compound, symmetry, method, result
Cs3As5O9, P31m, r²SCAN, number of 2p electrons per oxygen atom in filled states 5.0; centroid of the occupied O 2p PDOS (E_VBM = 0) -2.89 eV
C16H30N4O2S2, P-1, r2SCAN+rVV10 shifted to the HSE06 gap, "refractive index at 589 nm in a direction 30° from the b axis 1.62; index of refraction at 589 nm almost perpendicular to the ab-plane 1.73; n (λ = 589 nm, E at 37° to a) 1.88"